Calculated properties

compound & symmetry & functional & formation energy [eV/atom] \\
\hline
Au3Cu3Sn2 & Pmm2 & vdW-DF-C09 & 0.0 \\